Calculated properties

crystal & symmetry & theory & result \\
\hline
Ti9S10 & P-6m2 & PBE & cell volume per atom 16.0 A^3/atom \\
tetragonal ordered Ga$_{0.5}$Al$_{0.5}$Sb & P-4m2, No. 115 & LDA & cell volume per atom 28.1 A^3/atom \\
trigonal Bi$_{2}$K$_{3}$Br$_{9}$ & P321, No. 150 & r2SCAN+rVV10 & E$_{form}$ -1.30 eV/atom \\
tetragonal Al$_{2}$Mn$_{2}$La & I4/mmm, No. 139 & r²SCAN & ρ$_{calc}$ 4.76 g/cc; E$_{coh}$ per atom 3.80 eV/atom; density of states at the Fermi level 0.514 per eV per atom \\